crystal  case  theory  remark  log10 of the rate of crossing the barrier in s⁻¹ (from the gas at 1 Torr, per free site, 25 °C)  log10 of the rate of crossing the barrier in s⁻¹ (from the gas at 1 Torr, per free site, 250 °C)  log10 of the rate of crossing the barrier in s⁻¹ (from the gas at 1 Torr, per free site, 600 °C)  log10 of the rate constant of crossing the barrier in s⁻¹ (from the adsorbed state, 25 °C)  log10 of the rate constant of crossing the barrier in s⁻¹ (from the adsorbed state, 250 °C)
(111) surface of silicon with one H atop every top-layer Si atom  etch step (*Si)SiCl3 + HCl(g) → *SiH + SiCl4(g) (HCl breaking the last Si-Si back bond; once the site has reacted with 2 HCl), simulation cell with a 1.15 nm² cross-section parallel to the surface  transition-state theory on ωB97M-V//r2SCAN+rVV10 with a CCSD(T) cluster correction  r2SCAN+rVV10 missed its lab check on barriers; a higher saddle may lie on the way; other bonds change too  -27.5  -14.4  -7.3  -21.4  -7.3